4H-carborundum, (O_C + N_C) complex, both defect sites at hexagonal (h) C positions, net magnetization 1 μB in charge state +2 and 0 μB in charge state +1, with charge state +1 in a metastable structure
functional: r2SCAN
remark: the pair isn't bound at some charges; other motions may carry the capture; such barriers missed their lab check, and real ones can be far lower
Marcus electron-capture barrier, q = +2: 0.03 eV

wurtzite AlN [P63mc], Si on Al's site next to a vacancy of N, net spin 0 μB at charge 0 and 1 μB at charge -1
functional: DD-r²SCAN
remark: a lower electronic state was found; such barriers missed their lab check, and real ones can be far lower
Marcus electron-capture barrier, q = 0: 0.10 eV